PBEsol predicts that Ta5W in Cmmm has a resistivity at 300 K of 13.8 μΩ cm.

r2SCAN gives fcc Ir in Fm-3m (+0.8% uniaxial strain along [110]) a resistivity at 300 K of 4.8 μΩ cm. Measurements on unstrained Ir (Fm-3m) find a resistivity of 5.1 μΩ cm (295 K, residual resistivity subtracted).

r2SCAN gives Ge2NiPd in Pmc2_1 a resistivity at 300 K of 15.3 μΩ cm.

r2SCAN gives AsC2SnTa4 in P-6m2 a resistivity at 300 K of 26.0 μΩ cm.

PBEsol gives Rh2Ru4TaW in C2/m a resistivity at 300 K of 13.0 μΩ cm.

r2SCAN predicts that IrRu3 in Pmm2 has a resistivity at 300 K of 7.5 μΩ cm.

PBEsol predicts that Zr3Zn in Pm-3m has a resistivity at 300 K of 39.3 μΩ cm.

PBEsol gives AsGa3NP in P3m1 (under an applied pressure of 5 GPa) (remark: doubtful) a resistivity at 300 K of 75.6 μΩ cm.

PBEsol predicts that OTi4 in Pm-3m has a resistivity at 300 K of 25.6 μΩ cm.

PBEsol gives BHf2Ru6 in Fm-3m a resistivity at 300 K of 42.4 μΩ cm.

r2SCAN predicts that CuNiSb2Sr2 in P-6m2 has a resistivity at 300 K of 25.6 μΩ cm.

PBEsol gives Ba2CuZn in P4/mmm (constrained to the Ba2AuCu lattice) a resistivity at 300 K of 51.3 μΩ cm.

PBEsol gives CHfSbZr in P-6m2 a resistivity at 300 K of 21.6 μΩ cm.

PBEsol gives L12 yttrium trialuminide a resistivity at 300 K of 8.0 μΩ cm.

PBEsol gives Al2BaGa2Sr in P4mm a resistivity at 300 K of 37.8 μΩ cm.

PBEsol gives GeNbNi6 in P-6m2 a resistivity at 300 K of 19.7 μΩ cm.